Compound; Space group; Case; Functional; Remark; Result
4H-SiC; -; S–S complex (S_{C}–S_{C}); r2SCAN; S_C–S_C(+4) may not be converged; "minimum computed energy of the pair at 4.35 Å relative to the pair at its shortest separation (total charge +4) -0.56 eV; minimum computed energy of the pair at 4.36 Å relative to the pair at its shortest separation (total charge +4) -0.60 eV"
ZrTeSe; #12; -; r2SCAN+rVV10; -; formation enthalpy -1.31 eV/atom
SmBS₃(010); #33; S termination above S, from the bulk band edges; r2SCAN; 4f levels left out; electron affinity 3.75 eV
ordered CuAlTe₁.₅S₀.₅; #5; H interstitial; r2SCAN+rVV10 with HSE06 band edges; -; "(+/-) CTL above the VBM 0.56 eV; (+/-) CTL below the CBM 1.50 eV"